{"compound": "V8GaC4", "space_group": "P-1", "method": "LDA", "density of states within about 0.4 eV of the Fermi level [states/eV per atom]": 0.706}